Formula & Symmetry & System & Method & Remark & Result \\
\hline
monoclinic AuScTe$_3$ & P2$_1$/m & - & r²SCAN+rVV10 & - & density 7.10 g/cm³; energy above competing phases 43 meV/atom; cohesive energy 3.82 eV/atom; states at Fermi level 0.22 per eV per atom \\
AgZn3ScSe5 & P3m1 & - & r²SCAN+rVV10 & - & computed least direct gap 1.46 eV \\
KBe5Al4B11O28 & P2 & (10-1) surface & r2SCAN & - & surface energy 1.4 J/m2 \\
monoclinic Tl$_2$Mn(SO$_4$)$_2$·6H$_2$O & P2$_1$/c & - & r²SCAN+U+rVV10 & the magnetic order is undecided & net moment 0.2 μB/atom \\
monoclinic Bi$_2$Mg$_9$Te$_6$ & C2 & - & rev-vdW-DF2 & - & volume 34 Å³/atom \\
Nb2MoZn6 & P63/mmc & - & r2SCAN & - & net moment 0.0 μB/atom \\
triclinic MnZrSe$_3$ & P$\bar{1}$ & - & r²SCAN+rVV10 & - & density 5.36 g/cm³; energy above competing phases 61 meV/atom; cohesive energy 4.76 eV/atom \\
cubic ScCrF$_6$ & Fm$\bar{3}$m & - & HSE06 & - & bulk modulus in HSE06 109 GPa; shear modulus in HSE06 51 GPa; Young's modulus in HSE06 132 GPa \\
tetragonal LaSc$_3$InN$_5$ & P4mm & - & r2SCAN & - & net moment 0.0 μB/atom \\
Cr2AlC MAX phase & P63/mmc & - & r2SCAN & - & net moment 0.0 μB/atom \\
monoclinic LaTi$_3$O$_6$ & C2/m & - & r²SCAN+U & - & largest atomic moment 0.64 μB; magnetisation 0.00 T; lead of parallel spins over the best other order -16 meV per magnetic atom \\
orthorhombic Cu$_{13}$Si$_{12}$O$_{12}$ & C222 & non-spin-polarized & r2SCAN & - & energy of formation -1.4 eV/atom \\